| crystal | system | method | remark | result |
|---|---|---|---|---|
| C_i near the Al2O3/4H-SiC(0001) interface | Al2O3/4H-SiC(0001) Si-face interface 1, 3.1 Å into the amorphous Al2O3, neighbours 1 Al, 2 O at q = +2 and 4 Al at q = -4 | HSE06 hybrid DFT | one site in one model; a metastable level; its depth differs with its charge; this method missed its lab check; includes rebonding | vertical charge transition level (charge +2 to +1) above the valence-band maximum of 4H-SiC 2.75 eV; structural relaxation energy after vertical charging, q = +2 to q = +1 1.65 eV; total mass-weighted displacement, +2/+1 3.9 amu^½ Å |
| Si vacancy containing 4 H atoms close to the interface between Si4O5N2 and the underlying Si(001) | 1.0 Å deep in Si, measured from interface 1 | r2SCAN meta-GGA | one site in one model; not checked against measurements | E_B (positive = exothermic binding) from 4 atomic H, same charge 0 on both sides of the reaction 11.79 eV; dissociation energy into 4 free H atoms, Fermi level at the VBM of Si 11.62 eV; binding energy relative to 4 free H atoms (positive if bound), Fermi level at mid-gap of Si 11.79 eV; binding energy vs. 4 free H atoms (bound if > 0), Fermi energy at the conduction-band minimum of Si 11.79 eV |
| the reactant complex of the gas-phase ligand exchange Ga(C2H5)3 + SiCl(CH3)3 → Ga(C2H5)2Cl + Si(CH2CH3)(CH3)3 | singlet | ωB97M-V//ωB97X-D3(BJ) | not checked against measurements | H(298 K) − ΣH(free reactants, 298 K) -31.4 kJ/mol |
| first transition state in the aqueous cleavage of the B-O bond of B(OH)2-OSi(OH)3 (a cluster model of borosilicate glass) by H3PO4 | no further explicit waters, etchant at 1 mol/L, associative path; at this point: B-O forms and H transfer | ωB97M-V/SMD//B3LYP-D4 | - | B-O Wiberg bond order (bond to the leaving group) 0.63; intrinsic atomic orbital partial charge on the central boron atom 0.89 e; charge of the departing O atom in the intrinsic atomic orbital basis -0.82 e; bond order (Wiberg) of the nascent B–O bond 0.63 |